Compound & Symmetry & Functional & Result \\
\hline
Fe$_{4}$WZr & No. 216 & r2SCAN & plasma frequency 3.62 eV; rms electron group velocity at E$_{F}$ 2.73 ×10⁵ m/s; λ × ρ$_{0}$ 11.0 ×10⁻¹⁶ Ω m²; transport spin polarization 5 % \\
Ga$_{2}$Ni$_{2}$Mg & No. 127 & r2SCAN & plasma frequency 4.83 eV; rms electron group velocity at E$_{F}$ 6.35 ×10⁵ m/s; λ × ρ$_{0}$ 13.9 ×10⁻¹⁶ Ω m²; lowest free-carrier plasma energy 4.75 eV; largest principal plasma frequency 4.88 eV; figure of merit ρλ along the optimal transport axis 12.9 ×10⁻¹⁶ Ω m² \\
PdAgSe$_{3}$ & No. 12 & r2SCAN & plasma frequency 2.71 eV; rms electron group velocity at E$_{F}$ 4.21 ×10⁵ m/s; λ × ρ$_{0}$ 29.8 ×10⁻¹⁶ Ω m²; lowest free-carrier plasma energy 1.23 eV; largest principal plasma frequency 3.50 eV; figure of merit ρλ along the optimal transport axis 18.2 ×10⁻¹⁶ Ω m² \\
NiFe$_{3}$ & No. 139 & r2SCAN & plasma frequency 6.37 eV; rms electron group velocity at E$_{F}$ 5.06 ×10⁵ m/s; λ × ρ$_{0}$ 9.03 ×10⁻¹⁶ Ω m²; lowest free-carrier plasma energy 6.32 eV; largest principal plasma frequency 6.47 eV; figure of merit ρλ along the optimal transport axis 8.86 ×10⁻¹⁶ Ω m² \\
MnYSi$_{2}$ & No. 11 & r2SCAN & plasma frequency 2.62 eV; rms electron group velocity at E$_{F}$ 3.39 ×10⁵ m/s; λ × ρ$_{0}$ 25.4 ×10⁻¹⁶ Ω m²; lowest free-carrier plasma energy 2.18 eV; largest principal plasma frequency 3.02 eV; figure of merit ρλ along the optimal transport axis 20.2 ×10⁻¹⁶ Ω m² \\
Ga$_{4}$Co$_{5}$Mo & No. 123 & r2SCAN & plasma frequency 3.72 eV; rms electron group velocity at E$_{F}$ 4.87 ×10⁵ m/s; λ × ρ$_{0}$ 18.8 ×10⁻¹⁶ Ω m²; lowest free-carrier plasma energy 2.46 eV; largest principal plasma frequency 4.21 eV; figure of merit ρλ along the optimal transport axis 14.6 ×10⁻¹⁶ Ω m² \\
La$_{4}$CAs & No. 15 & r2SCAN & plasma frequency 1.81 eV; rms electron group velocity at E$_{F}$ 2.20 ×10⁵ m/s; λ × ρ$_{0}$ 35.3 ×10⁻¹⁶ Ω m²; lowest free-carrier plasma energy 1.43 eV; largest principal plasma frequency 2.06 eV; figure of merit ρλ along the optimal transport axis 28.2 ×10⁻¹⁶ Ω m² \\
Al$_{2}$Ir$_{2}$CoTi$_{2}$Li & No. 115 & r2SCAN & plasma frequency 3.01 eV; rms electron group velocity at E$_{F}$ 2.82 ×10⁵ m/s; λ × ρ$_{0}$ 16.2 ×10⁻¹⁶ Ω m²; lowest free-carrier plasma energy 2.68 eV; largest principal plasma frequency 3.16 eV; figure of merit ρλ along the optimal transport axis 14.4 ×10⁻¹⁶ Ω m² \\